ωB97X-D3(BJ) predicts that gaseous TaI2 (name: tantalum diiodide) (remark: a ground state's spin is unsure) has a Ta–I distance (center to ligand) of 2.612 Å and an I–Ta–I valence angle of 180 degrees. ωB97X-D3(BJ) gives the TaI5 + HCl → TaClI4 + HI protolysis transition state in the gas phase (singlet path) a Ta-I distance (breaking bond) of 2.93 Å, a Ta-I Mayer bond order (breaking bond) of 0.63, a H-Cl distance (breaking bond) of 1.63 Å, a H-Cl Mayer bond order (breaking bond) of 0.35, a bond-forming Ta···Cl distance of 2.54 Å and a Mayer bond order of the forming Ta-Cl bond of 0.68. ωB97X-D3(BJ) gives the product complex of the gas-phase ligand exchange TaI5 + Al(C2H5)3 → Ta(C2H5)I4 + Al(C2H5)2I (singlet) a length of the Ta–I bond that is cleaved in the reaction of 2.88 Å, a bond order (Mayer) of the Ta–I bond broken on going from reactants to products of 0.72, a length of the Al–C bond that is cleaved in the reaction of 3.64 Å, a bond order (Mayer) of the Al–C bond broken on going from reactants to products of 0.00, a d(Ta–C) for the bond formed by the reaction of 2.19 Å and a bond order (Mayer) of the Ta–C bond formed on going from reactants to products of 1.07.